With r²SCAN+SOC, we obtain for monoclinic lead silicide (PbSi5) in No. 11 a theoretical band-gap energy of 0.00 eV. Calculations on orthorhombic ZrSn intermetallic in No. 63 with HSE12s yield a D(E) averaged from about 0.4 eV below to about 0.4 eV above E_F of 0.395 states/eV per atom. With MACE-MPA-0 (machine-learned potential), we obtain for rhombohedral SnGeSTe in No. 160 an E_form of -0.24 eV per atom. With r2SCAN meta-GGA, we obtain for monoclinic In4HgSeTeS in No. 10 ((3+3) SL) a D(E) averaged from about 0.4 eV below to about 0.4 eV above E_F of 0.319 states/eV per atom. Calculations on orthorhombic MoIrCo2 intermetallic in No. 40 with DFT-LDA yield a D(E) averaged from about 0.4 eV below to about 0.4 eV above E_F of 0.988 states/eV per atom, a spin polarization near E_F of 0.57 % and a largest local magnetic moment (spin contribution) of 0.345 μ_B. Calculations on orthorhombic MoPt2 intermetallic in No. 71 with revTPSS yield a D(E) averaged from about 0.4 eV below to about 0.4 eV above E_F of 0.594 states/eV per atom. With TM, we obtain for monoclinic Pb3SnS2Te2 in No. 8 (remark: doubtful) a reciprocal of the direction-averaged inverse hole effective mass of 0.229 m0. Calculations on PrSCl in P4/nmm with DFT (PBEsol) yield a theoretical band-gap energy of 0.00 eV. Calculations on tetragonal Ca2Sn2AsP in No. 99 with r²SCAN+D3(BJ) yield a D(E) averaged from about 0.4 eV below to about 0.4 eV above E_F of 0.218 states/eV per atom. Calculations on rhombohedral BaCa2Zn2Cd2 intermetallic in No. 166 with rev-vdW-DF2 yield a D(E) averaged from about 0.4 eV below to about 0.4 eV above E_F of 0.766 states/eV per atom. Calculations on tetragonal copper indium bromide (CuInBr4) in No. 82 with DFT-LDA (remark: doubtful: it includes the strain energy of another functional's geometry) yield an E_form of -0.84 eV per atom. Calculations on a 2D sheet of HfSSe (parallel-stacked bilayer, Se on top of S) with LDA (VWN) yield a theoretical direct gap E_g,dir of 1.424 eV.